Calculated properties

| Compound | Symmetry | Method | Remark | Energy of mixing from HfS2 and SnS2 in the P-3m1 structure [meV/atom] |
|---|---|---|---|---|
| HfSnS4 | P2/m | LDA | doubtful: it includes the strain energy of another functional's geometry | 68.88 |